Computed values

hexagonal URhGe (uranium rhodium germanium) (P-62m, no. 189), temperature: 1200; PET-OMat, by classical dynamics at 300 K; linear CTE at 300 K (MD, universal potential) 13.1 ×10⁻⁶ K⁻¹
β-lithium gallate, temperature: 1600; PET-MAD, by classical dynamics at 300 K; linear CTE at 300 K (MD, universal potential) 13.9 ×10⁻⁶ K⁻¹
trigonal CsFeMo₂O₈ (P-3, no. 147), temperature: 800; PET-OMat, by classical dynamics at 300 K; linear CTE at 300 K (MD, universal potential) 41.6 ×10⁻⁶ K⁻¹
monoclinic MnV₂O₇ (C2, no. 5), temperature: 800; PET-OMat, by classical dynamics at 300 K; linear CTE at 300 K (MD, universal potential) 5.4 ×10⁻⁶ K⁻¹
orthorhombic K₂PdAs₂ (Cmcm, no. 63), temperature: 1200; PET-MAD, by classical dynamics at 300 K; linear CTE at 300 K (MD, universal potential) 30.6 ×10⁻⁶ K⁻¹
U3Rh4Ge4 (Immm), temperature: 1600; PET-OMat, by classical dynamics at 300 K; linear CTE at 300 K (MD, universal potential) 12.5 ×10⁻⁶ K⁻¹
orthorhombic Nb₃B₄ (Immm, no. 71), temperature: 1600; PET-MAD, by classical dynamics at 300 K; linear CTE at 300 K (MD, universal potential) 6.6 ×10⁻⁶ K⁻¹
tau-Hf₃Ni₂₀B₆, temperature: 1600; PET-MAD, by classical dynamics at 300 K; linear CTE at 300 K (MD, universal potential) 12.5 ×10⁻⁶ K⁻¹
tetragonal Pa₂Ru₂Sn (P4/mbm, no. 127), temperature: 1200; PET-MAD, by classical dynamics at 300 K; linear CTE at 300 K (MD, universal potential) 1.1 ×10⁻⁶ K⁻¹
hexagonal LaPt₃Be₂ (P6/mmm, no. 191), temperature: 1200; PET-MAD, by classical dynamics at 300 K; linear CTE at 300 K (MD, universal potential) 11.0 ×10⁻⁶ K⁻¹
IrTeI (F-43m), temperature: 800; PET-MAD, by classical dynamics at 300 K; linear CTE at 300 K (MD, universal potential) 8.4 ×10⁻⁶ K⁻¹